Compound; Space group; System; Method; Specific surface energy [J/m2]
pyrochlore Lu2Sn2O7; -; (111) surface; r2SCAN+rVV10; 1.5
Zr4Sn2CN; Pmma, No. 51; (111) surface; r2SCAN; 1.6
LaPt2Al2; I4/mmm; (103) surface; r2SCAN; 1.2
ordered W0.8Mo0.2; I4/m, No. 87; (501) surface; r2SCAN; 3.6